Calculated properties

1. (001)-oriented C54 titanium disilicide surface, 6.4-Å-thick slab: GGA-PBE density of electronic states g(E) within roughly 0.2 eV on either side of the Fermi level 0.920 states/eV per atom
2. (110)-oriented orthorhombic ordered MnGa0.5Al0.5 surface (Pmmm), 6.5-Å-thick slab: r²SCAN electronic density of states at the Fermi level N(E_F) 0.721 states/eV per atom, spin polarization ratio near the Fermi energy -35.54 %, largest single-site spin moment (m_max) 3.586 μ_B